Computed values

aluminium arsenide (F-43m, #216), substitutional Sc on the Al sublattice at an anti-phase boundary on (110), translated along the interface relative to the ideal geometry, total charge 0 by HSE06 on r2SCAN geometries (remark: not checked against measurements; the reference site may not be converged) → segregation energy (on the site nearest the fault plane, negative if bound) 0.716 eV, segregation energy (on the lowest site near the fault, negative if bound) -0.115 eV